Task: estimate the WC result for a (110)-cut slab of CoFe (about 10 Å thick, with Mn for the outermost Co).
Answer: electronic DOS in a window of about ±0.2 eV centered on the Fermi energy 0.949 states/eV per atom, spin polarisation near the Fermi level -22.34 % and highest spin magnetic moment among all atomic sites 2.836 μB

Q: What does vdW-DF-cx give for F_O (site 2 of 3) in O5Ta2 (Pmmn, #59) (10% F) (remark: doubtful)?
A: The M_tot per cell is 0.052 μB and the highest spin magnetic moment among all atomic sites is 0.029 μB.

Q: What does HSE06 hybrid DFT give for neutral Cd_Zn (site 2 of 2) in CdMg2O4Zn (Cm, #8) (32-atom cell)?
A: The computed max. energy gap near EF is 2.842 eV and the computed energy separation between the highest filled and lowest empty states is 2.842 eV.

Task: estimate the DFT (PBE) result for S3SeTa3 (Cm, #8).
Answer: computed band gap 0.00 eV

Task: estimate the r2SCAN+rVV10 result for a neutral Mo vacancy in 2H-MoSe2 (P63/mmc) (24-atom cell).
Answer: computed max. energy gap near EF 0.281 eV and computed energy separation between the highest filled and lowest empty states 0.000 eV
Experimentally, undoped MoSe2 (layer-type, P63/mmc) has a band gap of 1.1 eV.

Q: What does DFT (PBEsol) give for the (010) surface of FeNiB2 (Pmc21) (3.9 Å film)?
A: The electronic DOS in a window of about ±0.2 eV centered on the Fermi energy is 0.525 states/eV per atom, the spin polarisation near the Fermi level is -33.81 % and the highest spin magnetic moment among all atomic sites is 1.747 μB.

Task: estimate the WC result for the (11-20) MgO2Pt surface (R-3m, #166) (4.5 Å film) (remark: doubtful: it includes the strain energy of another functional's geometry).
Answer: γ_surf 1.21 J m-2

Task: estimate the PET-OMat-S (machine-learned potential) result for the (100) Ge2HfRu2Sr surface (Pmn2_1, #31) (6.6 Å film).
Answer: γ_surf 1.07 J m-2

Task: estimate the rev-vdW-DF2 result for HfMo2Se8W (Pmm2, #25).
Answer: atomic volume 21.9 Å³/atom

Q: What does PET-OMat-S (machine-learned potential) give for C8Nb5W3 (I4/mmm, #139)?
A: The isotropic shear modulus μ (Hill approximation) is 157.0 GPa, the E_Hill is 403.9 GPa, the Γ-point frequency of the computational cell's topmost phonon branch is 656.6 1/cm, the Poisson's ratio (Voigt–Reuss–Hill average) is 0.286, the aggregate compressional wave velocity VP is 7.085 km s⁻¹ and the polycrystalline shear wave velocity is 3.878 km s⁻¹.

Task: estimate the DFT (PBEsol) result for Fe3Ni2 (C2/m, #12).
Answer: magnetic moment 1.82 μB/atom
In experiments on Fe0.6Ni0.4 (alloy, Fm-3m), the saturation moment per atom is 1.82 μB.

Task: estimate the DFT (PBE) result for AgPt2Zn (Pmmm, #47) (under +1% of biaxial strain in the (100) plane ({100} on the underlying tetragonal axes)).
Answer: electronic DOS in a window of about ±0.4 eV centered on the Fermi energy 0.368 states/eV per atom

Task: estimate the HSE06@PBE result for the (110) 3C-AlN surface (7.7 Å film).
Answer: computed band gap 3.61 eV
In the lab, bulk AlN (zincblende, F-43m) shows a band gap of 5.34 eV.

Q: What does DFT (PBE) give for the (11-20) CIn2O surface (P3m1, #156) (7.4 Å film)?
A: The electron affinity (EA) is 4.88 eV.

Task: estimate the r2SCAN meta-GGA result for Ga substituting for Ge (site 2 of 2) in Zr3Ge3N8 (C2) (1 in 6).
Answer: M_tot per cell 1 μB and highest spin magnetic moment among all atomic sites 0.197 μB

Task: estimate the DFT (PBE) result for Nb_Ru in rutile O2Ru (1 in 8) (remark: doubtful: it includes the strain energy of another functional's geometry).
Answer: substitutional energy -4.73 eV